Within HSE06 ΔSCF on r²SCAN+rVV10 geometries, an O atom (in a molecule with no bond to the surface; bonded to C and Si; one of 3 alike) of intact adsorbed Si(nPr)(OMe)3 on CH3-terminated amorphous SiO2 (4.1 Si-CH3 nm⁻²) (coverage 0.69 per nm²) (remark: its lab check passed, but had no case like this; one small patch, and a learned potential made the glass) is found to have a core-level O 1s binding energy (from the vacuum level of the adsorbate-free surface, calibrated to one measured line) of 537.11 eV and a core-level O 1s binding-energy shift (relative to the substrate's own line) of -0.17 eV.